DFT results

HSE06 run on Fe3Al in Fm-3m, (001) in-plane biaxial strain of -1% finished: calculated band gap = 0.0 eV; vs experiment: unstrained Fe3Al (Fm-3m): band gap 0 eV (metallic, no gap)
DD-PBE0 run on Zn4SSe2Te in Pmm2 finished: calculated band gap = 2.0 eV
HISS run on Co8N in Fm-3m, fixed Mn8N cell (remark: doubtful: the cell isn't fully relaxed) finished: calculated band gap = 0.0 eV
HSE12 run on LiBrF4 in I-4 finished: calculated band gap = 5.8 eV